Computed values

monoclinic Ga2O3, Fe-Li pair (Fe_Ga–Li_i), in its lowest form at each charge / DD-r2SCAN (remark: the supercell may bias an open shell's anisotropy; not checked against measurements) / linear strain dependence of the formation energy under in-plane biaxial tension on (001), defect charge +1, Fermi level pinned at the valence band edge -186 meV/% / first derivative of the defect formation energy with respect to tensile strain, [100] uniaxial stress, q = +1, Fermi level pinned at the top of the valence band -109 meV/%
(100) surface of β-ZrF4, reaction Zr(CH3COO)* + F* + CH3COOH(g) → Zr(CH3COO)2* + HF(g) at a top Zr atom (originally bonded to 6 F), 1.54 nm² cell / HSE06-D3(BJ)//r2SCAN+rVV10 (remark: not checked against measurements) / reaction energy of ligand uptake -0.39 eV
alpha-quartz SiO2(0001) carrying 9.7 geminal silanols per square nanometre, band of the rock of CH3 bonded to Si (the 3rd highest in wavenumber of 3 such; one mode per cell) at the reacting site after the step O-H* + SiMe3(NMe2) → O-SiMe3* + HNMe2, 1.4 nm² cell / r2SCAN+rVV10 (remark: not checked against measurements; the product may have lower forms) / integrated IR absorption intensity per cell, polarised along the surface normal 0.0 km/mol
the reaction Ni(tmeda)Cl* → NiCl* + tmeda* on Al-terminated Ni2Al3(10-11), tmeda: tetramethylethylenediamine / harmonic transition-state theory on RPBE//rev-vdW-DF2 (remark: the saddle is mainly another motion than the bond's breaking) / log10 kf(200 °C) in s⁻¹ 7.2 / log10 kf(300 °C) in s⁻¹ 8.2 / log10 kf(400 °C) in s⁻¹ 9.0 / log10 of the reverse rate constant in s⁻¹ at 300 °C, per site at unit coverages 9.7
monoclinic O2Zr, Al-Cl pair (Al_Zr–Cl_O), charge 0, on the O site with 3 Zr at 2.05 to 2.16 Å, atom: Cl with 1 Al at 2.30 Å, 2 Zr at 2.50 to 2.53 Å and 7 O at 2.71 to 2.96 Å, part of the defect / r²SCAN / ground-state q_Bader(Cl) -0.74 e
RuCl2(CO)3 adsorbed on the CH3-precovered Al-terminated RuAl(100) surface (5.6 CH3/nm²), 1.07 nm² cell / rev-vdW-DF2 (remark: the layer rearranges into a higher form than its reference, and a lower one may exist) / smallest bond length between C of the adsorbate and Al of the surface 2.15 Å / smallest bond length between O of the adsorbate and Al of the surface 2.04 Å / smallest bond length between Cl of the adsorbate and Al of the surface 2.34 Å / maximum Ru–C bond distance in the adsorbate 1.93 Å / maximum C–O bond distance in the adsorbate 1.24 Å / maximum Ru–Cl bond distance in the adsorbate 2.54 Å
hydroxylated wurtzite ZnO(10-10), with 3.0 terminal OH, 3.0 bridging OH and 3.0 H2O per nm², Al atom (in AlCl2; bonded to 2 Cl, and to 2 O of the surface) of the adsorbed product of the step O-H* + AlCl3 → O-AlCl2* + HCl, coverage 0.75 per nm² / PBEsol ΔSCF on r2SCAN+rVV10 geometries (remark: its lab check passed, but had no case like this; its calibration, in a metal, may not carry over; the product may have lower forms) / binding energy Eb of the aluminum 2p3/2 level with respect to the vacuum level of the surface without adsorbates (calibrated to one measured line) 78.94 eV
bare Si(111), with adatoms and rest atoms (2×2), surface Si atom (bonded to H and 3 Si; 1.1 Å below the adsorbate-free surface's top heavy atom) beside reacted HBr (split into Br (on Si) and H (on Si)), coverage 0.65 per nm² / r2SCAN on r2SCAN+rVV10 geometries (remark: the real surface's full reconstruction is left out; other products may be lower) / ground-state partial charge on Si from Bader analysis 0.68 e / final-state Bader charge of Si, including the core-hole charge -0.81 e
single Br atom inserted into amorphous Ru50Ta50, in one cell, at the most stable site, with nearby atoms Ru 2.43, Ru 2.49, Ta 2.50, Ru 2.63, Ta 2.65, Ta 2.72, Ta 3.20 Å away, without zero-point energy / PBEsol on rescaled r2SCAN geometries (remark: not checked against measurements; a most stable site has a host atom moved to another place, and a lower one may have been missed; a learned potential made the glass) / solution energy E_sol at the lowest-energy site (per atom, referenced to Br2 gas) 1.32 eV
Cl-covered Ge(110), reaction Ge2H6(g) + Cl* → GeH3* + GeH3Cl(g) (exchange with a surface group; the two bonds swap partners) at a surface Ge atom, 1.36 nm² cell / HSE06-D3(BJ)//r2SCAN+rVV10 (remark: not checked against measurements; a higher saddle may lie on the way; includes the strain of a crowded layer; other bonds change too; the products lie above the transition state; the saddle covers only a later part of the step) / activation barrier from the adsorbed state 0.59 eV / TS energy vs. separated reactants 0.27 eV / ΔE‡_overall, largest rise from any state to a subsequent one, desorption step included 0.59 eV
amorphous Al2O3 with 7.2 OH per nm², C atom (in C12H31MoN4; bonded to 3 H and N; C-N 1.47 Å) of reacted Mo(NtBu)2(NMe2)2 (turned into C12H31MoN4 (with H from the slab, on O)), coverage 0.45 per nm² / r2SCAN+rVV10 (remark: one small patch, and a learned potential made the glass; the surface is metastable, as it has a lower form; other products may be lower) / shortest C-H bond distance 1.09 Å / largest bonded C–H distance 1.10 Å / height above the topmost non-hydrogen atom of the adsorbate-free surface 0.9 Å
MoBr adsorbed on Mo(110) with an Br precoverage of 6.2 nm⁻², 1.12 nm² cell / r2SCAN+rVV10//rev-vdW-DF2 (remark: the same calculation in rev-vdW-DF2 missed its lab check on clean surfaces; an adsorbed state may be short-lived) / formation energy, ΔE_form, using solid Mo, HBr gas and H2 gas as references -0.18 eV / change in adsorbate binding energy from the clean surface (positive = weakened, negative = strengthened) 0.87 eV
substitutional Ag at a top-layer Sc site of the Sc-terminated ScSi(010) surface, axes c < a < b / r2SCAN+rVV10 on rescaled rev-vdW-DF2 geometries (remark: the same calculation in rev-vdW-DF2 missed its lab check on pure metals) / energy to replace one scandium atom with silver using the elemental solids as reservoirs 2.13 eV / solute segregation energy (zero at the corresponding site 4.8 Å deep, negative where this site is more stable) -0.63 eV
BP (F-43m) with Se on 3.12% of the P sites (1.3×10²¹ cm⁻³), periodic array of neutral dopants, at the undoped r2SCAN lattice, no spin-orbit coupling / LAK on r2SCAN geometries (remark: not checked against measurements) / doped-to-undoped band velocity ratio at the Fermi surface, corrected for supercell band folding 0.95 / unfolded-band spectral weight at kF 88 % / relative Se weight in the band's Fermi-surface states 4.9 % / band weight on replaced host atom (undoped, at FS) 2.0 %
gaseous TeMe(NCO), name: (isocyanato)(methyl)tellurium / binary-encounter-Bethe (BEB) theory on G0W0 levels//ωB97X-D3(BJ) (remark: not checked against measurements) / total electron ionization cross section at 10 eV 0.492 Å² / total electron ionization cross section at 12 eV 1.17 Å² / total electron ionization cross section at 15 eV 2.52 Å² / total electron ionization cross section at 20 eV 5.28 Å² / total electron ionization cross section at 30 eV 9.21 Å² / total electron ionization cross section at 50 eV 12.3 Å²
aqueous-phase scission of the silicon–oxygen bond in Si(OH)3-OSi(OH)3 (a molecular model for SiO2) by H3PO4, 6 further explicit waters, etchant at 1 mol/L, associative path / ωB97M-V/SMD//B3LYP-D4 (remark: this method missed its lab check) / maximum Gibbs energy rise from the reactants or any minimum to a later transition state at 25 °C 68.6 kJ/mol / log10(k_Eyring/s⁻¹) per bond at 25 °C with 1 mol/L etchant 0.8 / log10 of the dilute-limit bimolecular TST rate constant per bond in M⁻¹ s⁻¹ at 25 °C 0.8
cubic O3Y2, Ca replacing Y, on the Y site with 6 O neighbours at a mean 2.28 Å, net spin 1 μB at charge 0 and 0 μB at charge -1 / HSE (remark: the same atoms are lower as another defect; from an extrapolated curve; such values missed their lab check) / reorganization energy in charge state 0, from the optimized geometry of charge state -1 1.00 eV / Huang–Rhys S of the final charge state 0 after a vertical transition at the geometry of charge state -1 28
β-Si3N4 (P63/m), Hf on Si's site next to Si on N's site, charge -2, spin 1/2, on the N site with 3 Si at a mean 1.74 Å, about C1 symmetry, nucleus: Si with 3 N at 1.78 to 1.83 Å and 1 Si at 2.39 Å, 2.39 Å from the atom with the most spin / r2SCAN on HSE06 geometries / integrated spin magnetization in the atom's Voronoi volume 0.168 electrons
gaseous triaz, name: the neutral radical of the 1,3-diisopropyltriazenido ligand / binary-encounter-Bethe (BEB) theory on G0W0 levels//ωB97X-D3(BJ) (remark: not checked against measurements) / rate coefficient for ionization by electron impact (Maxwell–Boltzmann distribution, k_BT_e = 2 eV) 4.9e-16 m³/s / rate coefficient for ionization by electron impact (Maxwell–Boltzmann distribution, k_BT_e = 3 eV) 4e-15 m³/s / rate coefficient for ionization by electron impact (Maxwell–Boltzmann distribution, k_BT_e = 5 eV) 2.8e-14 m³/s / rate coefficient for ionization by electron impact (Maxwell–Boltzmann distribution, k_BT_e = 10 eV) 1.5e-13 m³/s
rutile O2Sn, Fe replacing Sn, in its lowest form at each charge / HSE (remark: the supercell may bias an open shell's anisotropy; not checked against measurements) / lowest eigenvalue of the elastic dipole tensor in charge state +1, with the Fermi level at the VBM (positive for lattice expansion) -15.8 eV / elastic dipole tensor, middle principal component, q = +1, EF at VBM, positive if the defect expands the lattice -14.4 eV / elastic dipole tensor, max. principal value (q = +1, EF at VBM, > 0 for expansion) -9.0 eV
Ta2AlC (P63/mmc), F migration by the interstitial mechanism, in the fastest direction, within the (001) plane / PBEsol + harmonic transition-state theory on rescaled r2SCAN geometries and vibrations (remark: not checked against measurements; one saddle of the network is mostly a move of host atoms, with an assumed prefactor) / log₁₀ D (D in m²/s) at 100 °C -26.2 / log₁₀ D (D in m²/s) at 400 °C -17.4 / log₁₀ D (D in m²/s) at 800 °C -13.3 / effective activation energy of diffusivity, −kB d(ln D)/d(1/T), at 400 °C 1.46 eV / log₁₀ of the diffusivity prefactor in m²/s at 400 °C -6.4
the reaction CH2CHCHCH2* → CH2CHCHCH* + H* on Hf/N-terminated HfN(100) / r2SCAN+rVV10//rev-vdW-DF2 (remark: the same calculation in rev-vdW-DF2 missed its lab check) / activation barrier relative to the adsorbed reactant 1.79 eV / ETS − E(gas-phase reactant) -1.17 eV
parallel bilayer of CdI2-type ZnCl2 on HfS2 sliding from AbC AbC to AbC BcA stacking, sites lettered from the bottom, anions in capitals, strained to a common lattice / DFT-LDA (remark: not checked against measurements) / τ_max for interlayer sliding out of AbC AbC stacking 348 MPa
amorphous In-Ga-Zn oxide (In:Ga:Zn = 5:1:3), O atom (bonded to 3 In and 1 Zn; 2.84 Å from the defect) at an O vacancy holding one H (charge -1; as H on metal; the missing O was bonded to 4 In; nearest metals In at 1.7 Å, In at 1.8 Å, In at 2.2 Å, In at 2.4 Å and Zn at 3.2 Å) / HSE06 on r2SCAN geometries (remark: such values missed their lab check; a learned potential made the glass; it may ionize in a larger cell; metals trap two of the electrons, and in HSE06 such forms are almost never as stable as charge +1) / ¹⁷O quadrupole coupling constant (C_Q) 2.80 MHz
chlorinated rutile TiO2(110), with 2.6 terminal Cl and 2.6 bridging Cl per nm², recoil ejection of O from the surface, kick along the outward normal to the O atom, which has 2 O-Ti bonds to the surface and lies 1.26 Å below the highest atom, 1.15 nm² cell at 0 K, one trajectory after a recoil of 8.582 eV / r2SCAN molecular dynamics / maximum restoring force on the O atom 6.62 eV/Å / upward shift of the oxygen atom where the force is largest 0.71 Å / ejection angle from the surface normal as the O clears the surface 11 degrees / lateral translational energy of O upon detachment from the surface 0.02 eV / instantaneous kinetic energy of the substrate atoms as the O breaks clear 0.55 eV / displacement of the most displaced slab atom as the oxygen atom clears the surface 0.26 Å
the reaction H2* → 2 H* on Al-terminated Al3Ti(110) precovered with 8.6 I per nm², 1.4 nm² cell / optB88-vdW//rev-vdW-DF2 (remark: the same calculation in rev-vdW-DF2 missed its lab check on clean surfaces' barriers; the surface itself rearranges; the layer rearranges into a lower form than its reference; an adsorbed state may be short-lived; the layer has a lower arrangement that the search missed; counts from the reactant's rearranged layer; the top may be too high, as its layer is in a higher form than the reactant's; the search may have missed a lower arrangement of the layer; may include a further rebuilding of the surface; a lower path may have been missed; DFT didn't follow the whole path) / activation energy of the reverse reaction from the separately adsorbed products 1.86 eV
Si2CN4 (Aea2), K on Si's site / r2SCAN with HSE06 band edges (remark: the host's gap may be too narrow) / transition level (1+/1-) above Ev 1.71 eV / transition level (1+/1-) below Ec 4.06 eV / double acceptor level (1-/2-) above Ev 2.12 eV / double acceptor level (1-/2-) below Ec 3.66 eV
amorphous In-Ga oxide (In:Ga = 1:2), In atom (bonded to 6 O; to 5 O without the defect; 3.65 Å from the defect) at an O vacancy holding one H (charge +1; as H on metal; the missing O was bonded to 1 In and 2 Ga; nearest metals Ga at 1.7 Å, In at 2.2 Å, Ga at 2.4 Å, In at 3.2 Å and Ga at 3.6 Å) / r²SCAN (remark: not checked against measurements; a learned potential made the glass; without the cell's charged background, about 0.2 eV higher per unit of positive charge; with the core hole its sign may differ) / initial-state In 1s core-level shift (CLS) from the mean In binding energy in the defect-free film -0.12 eV / ΔEB(In 1s, initial state) with respect to the same site in the defect-free cell -0.06 eV
HfO4Zr (Pc), Cr replacing Hf, polar orthorhombic phase, Hf and Zr in alternate (001) planes, charge 0, spin 1, about C1 symmetry, nucleus: Cr with 6 O at 1.79 to 2.15 Å, part of the defect and with the most spin / HSE (remark: transition-metal guests' couplings missed their lab check; the orbital term is left out, and may be large) / smallest-magnitude principal value of the ⁵³Cr hyperfine tensor 5.59 MHz / ⁵³Cr principal hyperfine coupling constant (intermediate in magnitude) 39.8 MHz / largest-magnitude principal value of the ⁵³Cr hyperfine tensor 40.6 MHz / core contribution to the hyperfine constant A_iso(⁵³Cr) 59.5 MHz
P42/nmc HfO2 containing 6.25 cation% Y, 3.12 cation% Ce and compensating vacancies on 1.56% of O sites, stress-free, one quasi-random Hf29Y2CeO63 cell / GGA-PBEsol (remark: not checked against measurements; the tetragonal cell is distorted, and is tetragonal only on average) / one third of the trace of the optical dielectric tensor 5.19
cubic SZn, Co replacing Zn, net spin 3 μB at charge 0 and 2 μB at charge -1 / r²SCAN (remark: such barriers missed their lab check, and real ones can be far lower) / classical barrier for electron capture at charge state 0 (configuration-coordinate diagram) 0.03 eV / Marcus activation energy for electron capture by the defect in charge state 0 0.02 eV
aqueous [TiCl2(OH)3(H2O)]²⁻, octahedral, doublet / B3LYP-D4/C-PCM with 12 explicit outer waters / mean bond length ⟨Ti–Cl⟩ 2.793 Å / average Ti–O distance to the hydroxo ligands 1.964 Å / mean Ti–O(water) bond distance 2.182 Å / total number of HBs donated to the outer solvating waters 3 / total number of HBs accepted from the outer solvating waters 10